TiCoIrGa (F-43m, No. 216) / DFT-r2SCAN / Bader volume averaged over Ti sites 8.9 Å³ / Bader volume averaged over Co sites 12.5 Å³ / Bader volume averaged over Ir sites 20.9 Å³ / Bader volume averaged over Ga sites 11.7 Å³
ordered Mg0.625Zn0.375 (C2/m, No. 12) / DFT-r2SCAN / Bader volume averaged over Mg sites 7.8 Å³ / Bader volume averaged over Zn sites 37.6 Å³